Calculated properties

indium zinc oxide (amorphous, 1 In per 1 Zn), O atom (bonded to 2 In and 2 Zn at 1.91 to 2.42 Å), quenched sample no. 7, free of defects
functional: r²SCAN
remark: such values missed their lab check; a learned potential made the glass
oxygen-17 quadrupolar coupling C_Q: 2.55 MHz
quadrupolar asymmetry: 0.85

bare AlN(10-10) surface, C atom (bonded to 3 H and C) of adsorbed Pt(MeCp)Me3 (with a ligand detached from its metal), surface coverage 1.08 nm⁻²
functional: HSE06 ΔSCF on r2SCAN+rVV10 geometries
remark: not checked against measurements; partly dissociated, with a bond stretched by over 18%
core-level C 1s binding-energy shift (relative to C bonded to 3 H and C in gaseous Pt(MeCp)Me3): -0.70 eV

bare GaN(10-10) surface, band of the rock of CH3 bonded to N (mixed with the antisymmetric deformation of CH3 bonded to N; the highest in wavenumber of 3 such; 4 modes per cell) at the reacting site after the step Hf(NMe2)4 → Hf(NMe2)3* + NMe2*, 1.0 nm² supercell
functional: r2SCAN+rVV10
remark: the product may have lower forms
lowest harmonic normal-mode frequency within the band: 1229 cm^-1
harmonic vibrational frequency of the band's highest mode: 1272 cm^-1
harmonic vibrational frequency for an electric field normal to the surface: 1267 cm^-1
harmonic vibrational frequency (E ∥ surface): 1243 cm^-1

gas-phase dissociative electron attachment e⁻ + AlCl2(OPh) → AlCl(OPh) + Cl⁻
functional: CCSD(T)//ωB97X-D3(BJ)
remark: not checked against measurements
thermodynamic energy threshold E_thr at 0 K: 1.50 eV

H3PO4-aided aqueous reaction of water with the SiGe model cluster GeH(OH)2-SiH3 that breaks the Ge–Si bond, direct reaction in 1 M etchant without forming an adduct, 3 extra explicit solvent waters
functional: ωB97M-V/SMD//B3LYP-D4
remark: this method missed its lab check
free energy of the pre-reaction complex with respect to the isolated reactants at 25 °C: 11.9 kJ mol⁻¹
ΔG_TS1 vs. isolated reactants (Ge-O forms, Ge-Si breaks, H transfer, 25 °C): 163.4 kJ mol⁻¹
free energy at 25 °C of the bond-cleaved intermediate with a new group on the centre, relative to the isolated reactants: 151.2 kJ mol⁻¹
G(TS2, 2 H transfers) − G(separated reactants) at 25 °C: 165.7 kJ mol⁻¹
Gibbs energy ΔG of the post-reactive complex relative to the reactants at infinite separation (25 °C): -15.2 kJ mol⁻¹

zinc blende Si0.5Ge0.5, F-B pair (F(i)–B(Ge)), an ordered alloy, charge -1, spin 1/2, about Cs symmetry, nucleus: Ge with 1 F at 2.24 Å and 3 Si at 2.35 to 2.36 Å, with the most spin
functional: HSE
remark: this charge is never the stable one; probably depends on the cell's size; the isotropic part lacks core polarization
principal HFCC A(⁷³Ge), smallest in magnitude: -47.4 MHz
⁷³Ge principal hyperfine coupling constant of intermediate magnitude: -47.6 MHz
principal ⁷³Ge HFCC of greatest magnitude: -97.5 MHz

a-InGaZnO (In:Ga:Zn = 10:1:1), In atom (bonded to 5 O; 3.35 Å from the defect) at interstitial H (charge -1; as a hydroxyl; nearest metals Zn at 2.5 Å, In at 2.6 Å, In at 2.8 Å, In at 2.9 Å and In at 3.3 Å)
functional: r²SCAN
remark: such values missed their lab check, which had only other elements; a learned potential made the glass; it may ionize in a larger cell; metals trap two of the electrons, and in HSE06 such forms are almost never as stable as charge +1
nuclear quadrupole interaction constant C_Q(¹¹⁵In): 269 MHz
quadrupolar asymmetry: 0.41

SnF4 (001), ligand transfer F* + Ga(CH3)3 → CH3* + GaF(CH3)2, which hands CH3 to a top Sn atom (originally bonded to 6 F), surface unit cell of 1.65 nm²
functional: rev-vdW-DF2//r2SCAN+rVV10
remark: not checked against measurements
overall reaction energy, separated reactants to separated products: -1.33 eV
reaction energy before product desorption, relative to the separated reactants: -2.28 eV
energy of the desorbed gaseous product relative to its adsorbed state: 0.94 eV

nickel silicide Ni3Si [Pm-3m, cubic], solute Al atoms, chemical potentials bounded by the elemental phases or spontaneous vacancy formation, competing compounds not considered
functional: PBEsol on r2SCAN geometries
remark: not checked against measurements; a lower, disordered structure isn't counted; this route is in doubt
equilibrium Ea for interstitial diffusion from the ground-state site, Ni-rich: 5.95 eV
equilibrium Ea for interstitial diffusion from the ground-state site, Si-rich: 5.20 eV

Al(acac)(CH3CH(CH2)CH3)2 on the mixed Al/Ru termination of RuAl(110), acac: acetylacetonate
functional: detailed balance with unit sticking on r2SCAN+rVV10//rev-vdW-DF2
remark: the same calculation in rev-vdW-DF2 missed its lab check on binding energies; the slab's lower magnetic state isn't used
log10 k_des(200 °C) in s⁻¹: -10.1
log10 k_des(300 °C) in s⁻¹: -4.5
log10 k_des(400 °C) in s⁻¹: -0.5

theta-Al2O3 [C2/m, monoclinic], N-N pair (N(O)–N(O)), charge -1, spin 1/2, on the O site with 3 Al at a mean 1.79 Å and the O site with 3 Al at a mean 1.79 Å, about C2h symmetry, nucleus: N with 3 Al at 1.78 to 1.85 Å, part of the defect and with the most spin, mean of 2 alike
functional: HSE
remark: this charge is never the stable one
nitrogen-14 hyperfine interaction tensor eigenvalue closest to zero: 16.9 MHz
intermediate-magnitude principal value of the ¹⁴N hyperfine tensor: 17.0 MHz
A(¹⁴N) principal value (largest in magnitude): 87.4 MHz
core-polarization contribution to the ¹⁴N isotropic hyperfine coupling constant: -23.1 MHz

gas-phase conversion of Sn(NH2)Cl to Sn(NH2)2 via protonolysis by NH3 with release of HCl
functional: ωB97M-V//ωB97X-D3(BJ)
ΔH_rxn at 298 K: 100.1 kJ mol⁻¹
reaction free energy ΔG at 100 °C and 1 bar: 102.4 kJ mol⁻¹
reaction free energy ΔG at 200 °C and 1 bar: 102.6 kJ mol⁻¹
reaction free energy ΔG at 300 °C and 1 bar: 102.6 kJ mol⁻¹
reaction free energy ΔG at 400 °C and 1 bar: 102.4 kJ mol⁻¹

amorphous Ga2O3 (a-Ga2O3), O atom (bonded to 3 Ga at 1.84 to 1.93 Å), quenched sample no. 5, free of defects
functional: HSE06 on r2SCAN geometries
remark: such values missed their lab check; a learned potential made the glass
oxygen-17 quadrupolar coupling C_Q: 6.43 MHz

N-Si2 dangling bond near the polar Al0.25Ga0.75N/Si3N4 interfaces, 2.4 Å into the amorphous Si3N4 from interface 2, the N face, (000-1), of Al0.25Ga0.75N against Si3N4, total charge 0, reaction: N-H + H′2 → N-H′ + HH′
functional: HSE
remark: one path at one site in one model; an end point may not be fully relaxed; the path dips below its end; not checked against measurements
final-state energy relative to the isolated neutral passivated site and gas-phase H2: 0.41 eV

rock salt MgO, Hg atom occupying a Mg lattice site (Hg(Mg)), charge +2, spin 1, about Oh symmetry, nucleus: Hg with 6 O at 2.15 to 2.16 Å, part of the defect and with the most spin
functional: PBEsol on HSE06 geometries
remark: the isotropic part lacks core polarization
isotropic ¹⁹⁹Hg hyperfine coupling a: -608 MHz
anisotropic ¹⁹⁹Hg hyperfine constant b (A∥ = a + 2b): 0.00 MHz

a free-standing (111) film of 5 cation layers cut from polar orthorhombic (Pca21) Hf0.5Zr0.5O2, polar axis c, Hf and Zr in alternate planes, at -1.5% biaxial strain, with 1 × (OH⁻ added on the positive face and H⁺ added on the negative face) per 44 Å² cell
functional: r2SCAN+rVV10
remark: not checked against measurements; the bare film is only metastable
reaction energy relative to the bare film per pair of charges added to the surfaces, with uptake of H2O (negative if favorable): -2.629 eV